When the TS for the homogeneous vapor-phase exchange of ligands that converts CoCl2 and SiH2I2 into CoClI and SiH2ClI (quartet pathway) is calculated with ωB97X-D3(BJ), the Co-Cl distance (breaking bond) is 2.37 Å, the Co-Cl Mayer bond order (breaking bond) is 0.47, the Si-I distance (breaking bond) is 2.72 Å, the Si-I Mayer bond order (breaking bond) is 0.70, the Co-I distance (forming bond) is 2.61 Å and the Co-I Mayer bond order (forming bond) is 0.62.

We ran ωB97X-D3(BJ) on the gas-phase protolysis CoCl2 + (CH3)3CNH2 → Co((CH3)3CNH)Cl + HCl and found that its Co-Cl distance (reacting bond in the first reactant) is 2.09 Å, its Co-Cl Mayer bond order (reacting bond in the first reactant) is 1.13, its Hirshfeld charge on the Co in the first reactant is 0.44 e, its H-N distance (reacting bond in the second reactant) is 1.02 Å and its H-N Mayer bond order (reacting bond in the second reactant) is 0.99.